Computed values

DFT (r2SCAN) predicts that orthorhombic MgY2BaO5 (Immm) has an EFG Vzz (Mg) of -4.59 ×10²¹ V/m², an asymmetry parameter of the electric field gradient at Mg of 0.24, a Mg NQCC (absolute value) of 22.1 MHz and a max. NQR freq. (Mg) of 6.55 MHz.

r²SCAN+rVV10 predicts that triclinic C30H30N6O4 (P-1) has an average volume of carbon atoms by Bader partitioning of 9.2 Å3, an average volume of hydrogen atoms by Bader partitioning of 5.8 Å3, an average volume of oxygen atoms by Bader partitioning of 13.7 Å3 and an average volume of nitrogen atoms by Bader partitioning of 18.1 Å3.

DFT (r2SCAN) gives YSc2Au (Cmcm) an average volume of yttrium atoms by Bader partitioning of 21.7 Å3, an average volume of scandium atoms by Bader partitioning of 19.3 Å3 and an average volume of gold atoms by Bader partitioning of 38.4 Å3.

DFT (r2SCAN) predicts that TaNiP8 (P-31c) has an interband part of Im ε(ω) at a photon energy of 0.5 eV of 67, an interband part of Im ε(ω) at a photon energy of 0.75 eV of 43, an interband part of Im ε(ω) at a photon energy of 1 eV of 41, an interband part of Im ε(ω) at a photon energy of 1.25 eV of 35, an interband part of Im ε(ω) at a photon energy of 1.5 eV of 26 and an interband part of Im ε(ω) at a photon energy of 2 eV of 19.